DFT results

Calculations on Cs2ThBr5Cl (space group I4mm) with r2SCAN+rVV10 yield a first moment of the normalized cesium partial phonon density of states of 44 cm⁻¹, a first moment of the normalized thorium partial phonon density of states of 104 cm⁻¹, a first moment of the normalized bromine partial phonon density of states of 91 cm⁻¹ and a first moment of the normalized chlorine partial phonon density of states of 134 cm⁻¹. Calculations on dravite (NaMg3Al6Si6O18(BO3)3(OH)4) with r2SCAN meta-GGA yield a 1D u_rms(O) at 0 K of 0.053 Å. Calculations on triclinic K3BiO4 (space group P-1) (300 K) with r2SCAN meta-GGA yield a κ_ph of 1.2 W m⁻¹ K⁻¹, an isotopically pure lattice thermal conductivity of 1.2 W m⁻¹ K⁻¹, a κ_L at 100 nm grain size of 0.99 W m⁻¹ K⁻¹, a phonon thermal diffusivity of 0.61 mm²/s, an isochoric heat capacity Cv of 1.91 MJ/(m³ K) and a heat-capacity-weighted mean anharmonic linewidth relative to frequency (%) of 5.7. Calculations on xenotime erbium(III) phosphate with r2SCAN meta-GGA yield a 1D u_rms(Er) at 298 K of 0.059 Å, a 1D u_rms(P) at 298 K of 0.058 Å and a 1D u_rms(O) at 298 K of 0.079 Å.